Computed values

Compound  Space group  Theory  Result
monoclinic Na₂Fe(SO₄)F₃  P2₁/m  r2SCAN+U  density of states effective mass for electrons 29 mₑ; effective density of states at the conduction band edge at room temperature 3.8e+21 cm^-3; energy of the next same-spin conduction band above the lowest conduction band 0.14 eV; mh* 9.7 mₑ; hole density-of-states effective mass 9.9 mₑ; effective valence band density of states (300 K) 7.8e+20 cm^-3
tetragonal Ag₂MgSiS₄  I-42m  r²SCAN  density of states effective mass for electrons 0.26 mₑ; effective density of states at the conduction band edge at room temperature 3.3e+18 cm^-3; energy distance from the lowest conduction band to the next 1.29 eV; mh* 1.4 mₑ; hole density-of-states effective mass 3.1 mₑ; effective valence band density of states (300 K) 1.4e+20 cm^-3